Calculated properties

compound  symmetry  method  result
orthorhombic Au-Zn-Al compound Au5Zn2Al  Pbam  r2SCAN meta-GGA  resistivity times mean free path along worst axis 11.3 ×10⁻¹⁶ Ω m²
C3H4N2OS  P21/c  r²SCAN+rVV10  mean Bader charge (C) 0.82 e; mean Bader charge (H) 0.31 e; mean Bader charge (O) -1.25 e; mean Bader charge (N) -1.33 e; mean Bader charge (S) 0.20 e
MoBr2Cl3  P-1  r²SCAN+U+rVV10  energy of formation -0.73 eV per atom
(O2)Mn2F9  C2/c  HSE06 hybrid DFT  sizes of the largest moments within atomic spheres (Mn) 2.46 μB; sizes of the largest moments within atomic spheres (O) 0.29 μB
monoclinic Ba-Pd-Pt-Au compound Ba8PdPt2Au  P2/m  r2SCAN meta-GGA  electrons per atom (filled shells, Ba 5p) 6.0; band centre from the Fermi level (filled shells, Ba 5p) -14.35 eV; electrons per atom (filled shells, Pd 4d) 9.7; band centre from the Fermi level (filled shells, Pd 4d) -2.85 eV; electrons per atom (filled shells, Pt 5d) 9.5; band centre from the Fermi level (filled shells, Pt 5d) -3.01 eV
cubic copper platinum selenide (CuPt2Se4)  Fd-3m  r2SCAN meta-GGA  reflectance (450 nm) 52 %; reflectance (550 nm) 46 %; reflectance (633 nm) 43 %; reflectance (650 nm) 43 %
Zr3IBr7  P3m1  r²SCAN+rVV10  electron mass (in the ab plane) 1.7 m_e; electron mass (along c) 23 m_e
orthorhombic Cu-Ag compound Cu7Ag  Fmmm  r2SCAN meta-GGA  mean Bader basin volume (Cu) 11.8 Å³; mean Bader basin volume (Ag) 15.2 Å³
TiFe5Al4  P4/mmm  r2SCAN meta-GGA  net moment 0.00 μB per atom
hexagonal Mg-Ni-Pd-In compound Mg3NiPd2In3  P-62m  r2SCAN meta-GGA  resistivity times mean free path along worst axis 13.4 ×10⁻¹⁶ Ω m²
orthorhombic Y-Ag-Sn compound Y2Ag2Sn3  Cmcm  r2SCAN meta-GGA  plasma frequency 2.69 eV; rms Fermi velocity 5.06 ×10⁵ m/s; resistivity times mean free path 37.2 ×10⁻¹⁶ Ω m²; lowest plasma frequency 1.69 eV; highest plasma frequency 3.09 eV; resistivity times mean free path along best axis 29.3 ×10⁻¹⁶ Ω m²
tetragonal Sc-Zr-Zn compound Sc2ZrZn5  I4/mmm  r2SCAN meta-GGA  mean Bader basin volume (Sc) 12.2 Å³; mean Bader basin volume (Zr) 15.7 Å³; mean Bader basin volume (Zn) 19.4 Å³